- tetragonal BaCu4SeS2 (space group P4/mmm, No. 123): DFT (r2SCAN) magnitude of the Cu quadrupole coupling constant 9.87 MHz, highest-frequency Cu NQR line 5.66 MHz, Vzz(Se) 11.3 ×10²¹ V/m², electric field gradient asymmetry η at the selenium nucleus 0.00, Vzz(S) -1.44 ×10²¹ V/m², electric field gradient asymmetry η at the sulfur nucleus 0.00
- monoclinic Ca2PdGa6 (space group C2/m, No. 12): DFT (r2SCAN) magnitude of the Pd quadrupole coupling constant 27.2 MHz, highest-frequency Pd NQR line 7.99 MHz
- monoclinic CuNb2S6 (space group C2/m, No. 12): r2SCAN+rVV10 magnitude of the Nb quadrupole coupling constant 43.0 MHz, highest-frequency Nb NQR line 6.83 MHz
- triclinic Ba2BiIrO6 (space group P-1, No. 2): DFT (r2SCAN) magnitude of the Bi quadrupole coupling constant 25.4 MHz, highest-frequency Bi NQR line 4.20 MHz
- trigonal CsCaScBr6 (space group P312, No. 149): r2SCAN+rVV10 magnitude of the Ca quadrupole coupling constant 0.454 MHz, highest-frequency Ca NQR line 0.097 MHz, Vzz(Sc) -0.39 ×10²¹ V/m², electric field gradient asymmetry η at the scandium nucleus 0.00, magnitude of the Sc quadrupole coupling constant 2.08 MHz, highest-frequency Sc NQR line 0.447 MHz
- tetragonal Sr2Zn4InAl3 (space group P-4m2, No. 115): DFT (r2SCAN) magnitude of the In quadrupole coupling constant 110 MHz, highest-frequency In NQR line 18.3 MHz
- Nd5CuBi3 (space group P63/mcm): r2SCAN+rVV10 magnitude of the Bi quadrupole coupling constant 99.9 MHz, highest-frequency Bi NQR line 15.2 MHz
- orthorhombic Sc3Mg2Zr2 (space group Cmmm, No. 65): DFT (r2SCAN) magnitude of the Zr quadrupole coupling constant 25.8 MHz, highest-frequency Zr NQR line 7.56 MHz
- orthorhombic SrLaGa3O7 (space group Cmm2, No. 35): DFT (r2SCAN) magnitude of the La quadrupole coupling constant 102 MHz, highest-frequency La NQR line 21.8 MHz
- cubic Sr3Pd6Al2 (space group Im-3m, No. 229): DFT (r2SCAN) magnitude of the Pd quadrupole coupling constant 175 MHz, highest-frequency Pd NQR line 51.1 MHz, Vzz(Al) 3.52 ×10²¹ V/m², electric field gradient asymmetry η at the aluminum nucleus 0.00, magnitude of the Al quadrupole coupling constant 12.5 MHz, highest-frequency Al NQR line 3.74 MHz
- Sc2OsZn (space group P4/mmm): DFT (r2SCAN) magnitude of the Zn quadrupole coupling constant 1.54 MHz, highest-frequency Zn NQR line 0.461 MHz
- NiIr3B3 (space group R-3): DFT (r2SCAN) magnitude of the B quadrupole coupling constant 0.682 MHz, highest-frequency B NQR line 0.351 MHz
- cubic Sc4PdAl (space group F-43m, No. 216): DFT (r2SCAN) magnitude of the Al quadrupole coupling constant 5.32 MHz, highest-frequency Al NQR line 1.60 MHz
- K2Cu2MnCl6 (space group C2/m): r2SCAN+U+rVV10 magnitude of the Cu quadrupole coupling constant 62.4 MHz, highest-frequency Cu NQR line 31.2 MHz, Vzz(Mn) 1.63 ×10²¹ V/m², electric field gradient asymmetry η at the manganese nucleus 0.41, magnitude of the Mn quadrupole coupling constant 13.0 MHz, highest-frequency Mn NQR line 3.79 MHz
- trigonal CsRb2I3 (space group P-3m1, No. 164): r2SCAN+rVV10 magnitude of the Rb quadrupole coupling constant 1.29 MHz, highest-frequency Rb NQR line 0.645 MHz
- orthorhombic Ba2MnAlTe5 (space group Cmc21, No. 36): r2SCAN+rVV10 magnitude of the Al quadrupole coupling constant 3.83 MHz, highest-frequency Al NQR line 1.06 MHz
- orthorhombic HfNbC (space group Pmn21, No. 31): DFT (r2SCAN) magnitude of the Nb quadrupole coupling constant 102 MHz, highest-frequency Nb NQR line 15.9 MHz, Vzz(C) 0.46 ×10²¹ V/m², electric field gradient asymmetry η at the carbon nucleus 0.27
- tetragonal BaNiGa3 (space group I4mm, No. 107): DFT (r2SCAN) magnitude of the Ni quadrupole coupling constant 2.36 MHz, highest-frequency Ni NQR line 1.18 MHz
- orthorhombic La8MgGa2 (space group Immm, No. 71): DFT (r2SCAN) magnitude of the Ga quadrupole coupling constant 12.5 MHz, highest-frequency Ga NQR line 6.45 MHz
- Y2Rh2Zn (space group Immm): DFT (r2SCAN) magnitude of the Zn quadrupole coupling constant 27.5 MHz, highest-frequency Zn NQR line 8.02 MHz
- monoclinic CaHAsO4 (space group P2/c, No. 13): DFT (r2SCAN) magnitude of the H quadrupole coupling constant 0.028 MHz, highest-frequency H NQR line 0.028 MHz, Vzz(As) -8.80 ×10²¹ V/m², electric field gradient asymmetry η at the arsenic nucleus 0.44, magnitude of the As quadrupole coupling constant 66.2 MHz, highest-frequency As NQR line 34.2 MHz
- CaZnBi2 (space group P4/nmm): r2SCAN+rVV10 magnitude of the Zn quadrupole coupling constant 4.41 MHz, highest-frequency Zn NQR line 1.32 MHz
- orthorhombic DyNiGa2 (space group Cmcm, No. 63): DFT (r2SCAN) magnitude of the Ga quadrupole coupling constant 26.9 MHz, highest-frequency Ga NQR line 13.5 MHz
- CoPd5As (space group P4/mmm): DFT (r2SCAN) magnitude of the As quadrupole coupling constant 5.45 MHz, highest-frequency As NQR line 2.72 MHz